{"formula": "HfZrO₄ (HZO)", "sg": "Pc", "case": "Ti_{Hf}–N_{O} center, polar orthorhombic phase, Hf and Zr in alternate (001) planes, charge -1, on the O site with 2 Hf at 2.12 to 2.24 Å and 2 Zr at 2.15 to 2.26 Å, atom: Ti with 1 N at 1.90 Å and 6 O at 1.95 to 2.36 Å, part of the defect", "xc": "r²SCAN ΔSCF", "remark": "such values missed their lab check, which had only other elements", "ΔEB(Ti 2p) relative to Ti_Hf (q = 0) [eV]": -0.85, "Ti 2p initial-state CLS vs. Ti_Hf (q = 0) [eV]": -0.79, "final-state contribution to the Ti 2p core-level shift relative to Ti on the Hf site in charge state 0 [eV]": -0.06}
{"formula": "TiN(001)/m-HfO₂(010)/TiN(001) stack", "case": "Ti atom (bonded to 5 N at 2.05 to 2.13 Å and 1 O at 2.14 Å; bonded to the added O; 2.1 Å into the electrode from the electrode's outer plane) at interstitial O (2.3 Å into the electrode from the electrode's outer plane) in a stack", "xc": "LAK ΔSCF on r²SCAN geometries", "remark": "atoms' shifts narrowly missed their lab check; one small model of the interface; the stack has a lower, rebuilt form; includes a wider rearrangement of the stack; atoms move off their sites", "ΔEB(Ti 2p) relative to the same atom in the defect-free system [eV]": 0.09}
{"formula": "4H-SiC", "sg": "P63mc", "case": "Ti on Si's site next to interstitial O, 4H polytype, charge 0, on the C site with 4 Si at 1.88 to 1.90 Å and the Si site with 4 C at 1.88 to 1.89 Å, atom: Ti with 1 O at 1.91 Å and 4 C at 2.01 to 2.04 Å, part of the defect", "xc": "PBEsol ΔSCF on r²SCAN geometries", "remark": "such values missed their lab check, which had only other elements", "ΔEB(Ti 2p) relative to Ti_Si (q = 0) [eV]": -0.16}
{"formula": "monoclinic hafnium oxide", "case": "Y_{Hf}–Ti_{Hf} center, charge -1, atom: Ti with 7 O at 1.82 to 2.47 Å, part of the defect", "xc": "HSE06 ΔSCF on r²SCAN geometries", "remark": "such values missed their lab check, which had only other elements", "ΔEB(Ti 2p) relative to Ti_Hf (q = 0) [eV]": -0.28}
{"formula": "bixbyite In2O3", "sg": "Ia-3", "case": "Ti on In's site next to interstitial O, charge -1, on the In site with 6 O at 2.13 to 2.23 Å, atom: Ti with 7 O at 1.81 to 2.61 Å, part of the defect", "xc": "HSE06 ΔSCF on r²SCAN geometries", "remark": "such values missed their lab check, which had only other elements", "ΔEB(Ti 2p) relative to Ti_In (q = +1) [eV]": -1.23}
{"formula": "Ti₃AlC(001)/m-HfO₂(001)/Ti₃AlC(001) stack", "case": "Ti atom (bonded to 1 H at 1.81 Å, 1 C at 2.16 Å and 3 Al at 2.67 to 2.83 Å; bonded to the added H; in the electrode's outer plane) at H on O's site (1.6 Å into the monoclinic HfO2(001) from the electrode's outer plane) in a stack", "xc": "r²SCAN ΔSCF", "remark": "atoms' shifts narrowly missed their lab check; one small model of the interface; the stack's own moments are left out", "ΔEB(Ti 2p) relative to the same atom in the defect-free system [eV]": -0.21}
{"formula": "rutile titanium dioxide", "case": "v_{O}–Al_{Ti} center, charge +1, atom: Ti with 5 O at 1.77 to 1.97 Å, 2.2 Å from the defect", "xc": "PBEsol ΔSCF on r²SCAN geometries", "remark": "such values missed their lab check, which had only other elements", "ΔBE(Ti 2p) vs. defect-free bulk [eV]": -0.25}
{"formula": "TiN(111)–orthorhombic Hf₀.₅Zr₀.₅O₂–TiN(111) sandwich structure with its oxygen content raised by 5.6 atoms/nm²", "case": "Ti atom (bonded to 3 N at 2.05 to 2.09 Å and 3 O at 2.13 to 2.18 Å; bonded to the added O; in the electrode's outer plane that the polarization points towards) at interstitial O (1.2 Å outside the electrode's outer plane that the polarization points towards) in a stack", "xc": "PBEsol ΔSCF on r²SCAN geometries", "remark": "atoms' shifts narrowly missed their lab check; one small model of the interface; the oxide has a head-to-head domain wall; includes a wider rearrangement of the stack; atoms move off their sites", "ΔEB(Ti 2p) relative to the same atom in the defect-free system [eV]": 0.01, "Ti 2p core-level shift in the initial-state approximation, with respect to the same atom in the absence of the defect [eV]": 0.01, "final-state component of the Ti 2p CLS vs. the same atom in the defect-free cell [eV]": 0.00}